Calculated properties

Formula & Method & Ideal work of separation (unrelaxed) [J/m²] & Monolayer–substrate separation [angstrom] & Contact work function [eV] & Shift of the vacuum level caused by the 2D overlayer [eV] \\
\hline
SnS2 monolayer supported on As(0001) & r2SCAN+rVV10 & 0.336 & 2.911 & 4.252 & 0.880 \\